DFT results

formula & system & theory & remark & result \\
\hline
bare CoSi₂(111) slab whose topmost trilayer is Si–Co–Si & C atom (bonded to 3 H and C; one of 4 alike) of intact adsorbed SiH2(NEt2)2, areal coverage of 0.91 per square nanometer & r2SCAN on r2SCAN+rVV10 geometries & partly dissociated, with a bond stretched by over 18%; at best metastable, as a reacted form is lower & ground-state Bader charge of C 0.00 e; final-state Bader charge of C, including the core-hole charge -1.11 e; gain in QTAIM electron population of the adsorbate due to the core hole (exaggerates the charge transfer) 0.42; spread of initial-state C 1s binding-energy shifts over like sites (maximum minus minimum) 0.19 eV \\
rupture of the Si–N linkage upon HF₂⁻ attack on Si(OH)₃–NHSiH₃ (a molecular model of silicon nitride) in aqueous media & plus 3 explicit H2O, etchant conc. 1 M, proceeding associatively & B3LYP-D4/C-PCM & this method missed its lab check; ωB97M-V's Si-N barriers are far below those from measured etch rates & ΔG at 25 °C from the lower to the upper of the two points defining the ωB97M-V barrier 65.1 kJ mol⁻¹ \\